Simulation summary

When BAs (F-43m) with a substitutional carbon concentration of 1.1×10²¹ cm⁻³ (3.12% of the arsenic sublattice) (neutral dopants on a regular lattice, r2SCAN cell of the dopant-free crystal, SOC off) is calculated with HSE06 on r2SCAN geometries (remark: this method missed its lab check), the optical effective mass of the holes is 0.354 m_e and the unscreened plasma energy is 2.11 eV.
We ran TASK on r2SCAN geometries on BAs (F-43m) with a substitutional germanium concentration of 2.3×10²¹ cm⁻³ (6.25% of the arsenic sublattice) (neutral dopants on a regular lattice, r2SCAN cell of the dopant-free crystal, SOC off) (remark: the same calculation in HSE06 missed its lab check) and found that its optical effective mass of the holes is 0.346 m_e and its unscreened plasma energy is 3.02 eV.
When ZnTe (F-43m) with N on 1.56% of the Te sites (2.8×10²⁰ cm⁻³) (periodic array of neutral dopants, at the undoped r2SCAN+rVV10 lattice, no spin-orbit coupling) is calculated with TASK on r2SCAN geometries (remark: the same calculation in HSE06 missed its lab check), the optical effective mass of the holes is 0.527 m_e and the unscreened plasma energy is 0.853 eV.
When 2H-stacked WS2 (P63/mmc) in which antimony substitutes for 2.08% of the sulfur atoms (impurity density 7.7×10²⁰ cm⁻³) (ordered uncharged dopants in a bulk layered crystal, r2SCAN+rVV10-optimized lattice of the undoped material, spin-orbit effects ignored) is calculated with HSE06 on r2SCAN+rVV10 geometries (remark: this method missed its lab check), the optical effective mass of the holes is 0.828 m_e and the unscreened plasma energy is 1.13 eV.
We ran LAK on r2SCAN geometries on GaAs (F-43m) with Ca replacing 3.12% of the Ga atoms (6.9×10²⁰ cm⁻³) (neutral dopants on a regular lattice, r2SCAN cell of the dopant-free crystal, SOC off) (remark: the same calculation in HSE06 missed its lab check; the mass is rough, as the band is strongly mixed) and found that its optical effective mass of the holes is 0.589 m_e and its unscreened plasma energy is 1.27 eV.
We ran HSE06 on r2SCAN geometries on AlSb (F-43m) with Be replacing 3.12% of the Al atoms (5.4×10²⁰ cm⁻³) (regular array of uncharged dopant atoms, r2SCAN+rVV10-optimized cell of the undoped host, spin-orbit effects omitted) (remark: this method missed its lab check) and found that its optical effective mass of the holes is 0.411 m_e and its unscreened plasma energy is 1.34 eV.
When Ge (Fd-3m) with Zn on 1.56% of the Ge sites (6.8×10²⁰ cm⁻³) (periodic array of neutral dopants, at the undoped r2SCAN lattice, no spin-orbit coupling, conduction band edge taken at L) is calculated with HSE06 on r2SCAN geometries (remark: this method missed its lab check), the optical effective mass of the holes is 0.315 m_e and the unscreened plasma energy is 2.45 eV.